KZrPO₅ (C2/c, no. 15); r2SCAN (remark: without LO-TO splitting); ω_max(Γ) 1062 cm^-1
SnMo₃Se₂Te₆ (P3m1, no. 156); r2SCAN+rVV10 (remark: without LO-TO splitting); ω_max(Γ) 309 cm^-1